## α-cristobalite SiO2(101) slab with 4.9 single Si–OH groups per square nanometer of surface, reaction Ta-O-H* + GaMe3 → Ta-O-GaMe2* + CH4 (next cycle's ligand exchange; following O-H* + TaCl5 → O-TaCl4* + HCl and then O-TaCl4* + H2O → O-TaCl3(OH)* + HCl and then O-TaCl3(OH)* + H2O → O-TaCl2(OH)2* + HCl and then O-TaCl2(OH)2* + H2O → O-TaCl(OH)3* + HCl and then O-TaCl(OH)3* + H2O → O-Ta(OH)4* + HCl; the grafted Ta is bonded to one O and one OH of the surface), simulation box cross-sectional area: 1.63 nm2
HSE06-D3(BJ)//r2SCAN+rVV10 results
remark: not checked against measurements; other bonds change too
reaction energy (from the separated reactants to the separated products): -1.68 eV
reaction energy (from the separated reactants to the adsorbed products, before desorption): -1.89 eV
desorption energy of the gaseous product: 0.21 eV

## reaction NH3* + O* → NH2* + OH* on Rh(111) precovered with 9.9 O per nm², slab area 1.01 × 10⁻¹⁴ cm² per cell
rev-vdW-DF2 results
remark: not checked against measurements; the layer rearranges into a higher form than its reference, and a lower one may exist; the search may have missed a lower arrangement of the layer
reaction energy (each species adsorbed separately): 0.84 eV

## the reaction EtCpH* → (EtCp)* + H* on Al-terminated NiAl(100), EtCpH: 1-ethylcyclopentadiene
optB88-vdW//rev-vdW-DF2 results
remark: not checked against measurements
reaction energy (each species adsorbed separately): -0.24 eV

## dissociation step *SiClCH3 → *CH3 + *SiCl on the (0001) facet of Ti5Si3 terminated by both Si and Ti
rev-vdW-DF2 results
remark: not checked against measurements; the program warned about an electronic state
reaction energy (each species adsorbed separately): -0.21 eV

## reaction SiH4* + F* → SiH3* + HF* on Mo(321) precovered with 10.8 F per nm², slab area 1.11 × 10⁻¹⁴ cm² per cell
optB88-vdW//rev-vdW-DF2 results
remark: not checked against measurements; the layer rearranges into a higher form than its reference, and a lower one may exist; an adsorbed state may be short-lived; it may split as it lands
reaction energy (each species adsorbed separately): 0.39 eV

## bare wurtzite ZnO(10-10), reaction SiH2Cl2 → SiH2Cl* + Cl* (dissociative adsorption), 1.34 nm² cell
HSE06-D3(BJ)//r2SCAN+rVV10 results
remark: not checked against measurements; the path is probably at a poor site
reaction energy (from the separated reactants to the product): -2.58 eV

## SiHF(ads) → SiF(ads) + H(ads) on CoSi2(110) with mixed Co/Si termination
RPBE//rev-vdW-DF2 results
remark: not checked against measurements
reaction energy (each species adsorbed separately): -0.50 eV

## reaction AlH* → Al* + H* on Al/Cu-terminated η2-CuAl(001) (axes b < c < a)
rev-vdW-DF2 results
remark: this method puts whole depositions too far uphill
reaction energy (each species adsorbed separately): 0.19 eV

## β-Ga2O3(010) slab with a fluorinated surface holding 11.6 F per nm², ligand transfer F* + BCl3 → Cl* + BFCl2, which hands Cl to a top Ga atom (originally bonded to 3 F and 2 O), periodic surface cell, 1.37 nm² in area
r2SCAN+rVV10 results
remark: not checked against measurements; the ligand ends on another atom; the surface is metastable, as it has a lower form
reaction energy (from the most strongly bound state found to the separated products): 0.94 eV

## reaction Hf(MeCp)(NH2)* → Hf(NH2)* + (MeCp)* on Hf/N-terminated HfN(100)
r2SCAN+rVV10//rev-vdW-DF2 results
remark: this method puts whole depositions too far uphill
reaction energy (each species adsorbed separately): 1.30 eV

## reaction NiCp2* + H* → Ni(Cp)* + CpH* on Ni/Si-terminated NiSi(010) (axes b < a < c)
rev-vdW-DF2 results
remark: this method puts whole depositions too far uphill
reaction energy (each species adsorbed separately): -2.67 eV

## the reaction CHCHCHCHCHCH* → CHCHCHCHCHC* + H* on Pt(111)
RPBE//rev-vdW-DF2 results
remark: not checked against measurements
reaction energy (each species adsorbed separately): -0.01 eV

## reaction AlI* → Al* + I* on Al/Cu-terminated θ-CuAl2(101)
rev-vdW-DF2 results
remark: this method puts whole depositions too far uphill
reaction energy (each species adsorbed separately): -0.20 eV

## the reaction MoH2(cyclo[CCHCHCHCH])(Cp)* → MoH2(Cp)* + cyclo[CCHCHCHCH]* on Si-terminated Mo5Si3(110)
RPBE//rev-vdW-DF2 results
remark: this method puts whole depositions too far uphill
reaction energy (each species adsorbed separately): -1.23 eV

## the reaction CH2CH2NCH2* → CH2CHNCH2* + H* on Al-terminated Ni2Al3(10-11)
RPBE//rev-vdW-DF2 results
remark: not checked against measurements
reaction energy (each species adsorbed separately): -0.40 eV

## the reaction SiH3Cl* → SiH2Cl* + H* on Si-terminated IrSi(011) (axes b < a < c) precovered with 7.6 Si per nm², 1.57 nm² cell
r2SCAN+rVV10//rev-vdW-DF2 results
remark: not checked against measurements
reaction energy (each species adsorbed separately): -1.20 eV

## MoO(OH)Cl2(ads) → MoOCl2(ads) + OH(ads) on Mo/Si-terminated t-MoSi2(110)
r2SCAN+rVV10//rev-vdW-DF2 results
remark: this method puts whole depositions too far uphill
reaction energy (each species adsorbed separately): -0.02 eV

## N2O(a) → N2(a) + O(a) on Ru(0001) precovered with 2.9 trimethylenemethane/nm², 1.02 nm² cell, tmm: trimethylenemethane
rev-vdW-DF2 results
remark: not checked against measurements
reaction energy (each species adsorbed separately): -2.51 eV

## reaction Ir(EtCp)(chd)* → Ir(cyclo[C(CH2CH2)CHCHCHCH])(chd)* + H* on Ir(100), chd: 1,3-cyclohexadiene
optB88-vdW//rev-vdW-DF2 results
remark: this method puts whole depositions too far uphill; an adsorbed state has a lower form, perhaps behind a barrier; an adsorbate's ring lies on the surface, and has nearly left its metal
reaction energy (each species adsorbed separately): -3.91 eV

## surface reaction TiO* → Ti* + O* on the N/Ti-terminated TiN(100) surface
optB88-vdW//rev-vdW-DF2 results
remark: this method puts whole depositions too far uphill
reaction energy (each species adsorbed separately): 2.11 eV

## β-Si3N4(0001) with a mixed termination of 6.0 NH2 nm⁻² and 6.0 NH nm⁻², etch step (*N)2(*NH)SiH + HCl(g) → (*N)2(*NH)SiCl + H2(g) (HCl replacing H), simulation box with 1.50 nm² in-plane area
HSE06-D3(BJ)//r2SCAN+rVV10 with a CCSD(T) cluster correction results
remark: not checked against measurements
reaction energy (from the separated reactants to the separated products): -0.99 eV
reaction energy (from the separated reactants to the adsorbed products, before desorption): -1.06 eV
desorption energy of the gaseous product: 0.07 eV

## CH3C(CH2)(CH3)NH2* + O* -> CH3C(CH)(CH3)NH2* + OH* on W (110)
optB88-vdW//rev-vdW-DF2 results
remark: not checked against measurements
reaction energy (each species adsorbed separately): 0.62 eV

## the reaction Al(CH3)3* → Al(CH3)2* + CH3* on Al/Rh-terminated RhAl(110) precovered with 3.0 CH2CHCH2 per nm², 1.01 nm² cell
RPBE//rev-vdW-DF2 results
remark: this method puts whole depositions too far uphill
reaction energy (each species adsorbed separately): -0.72 eV

## SiOCN glass (H atomic fraction 11%, model stoichiometry Si40O40N18C10H14), reaction Si-O + HCl → Si-Cl + H-O of one molecule with one Si-O bond, scission of one 1.62 Å bond chosen for its low-lying transition state, with 3 O and 1 N around the attacked silicon and 2 Si subtending 111° at the leaving oxygen
rev-vdW-DF2 on r2SCAN+rVV10 geometries results
remark: the same calculation in r2SCAN+rVV10 missed its lab check on reaction energies; the glass is a bond-switching model; the attacked bond doesn't fully break
reaction energy (from the free gas and the empty glass, negative if favourable): 0.24 eV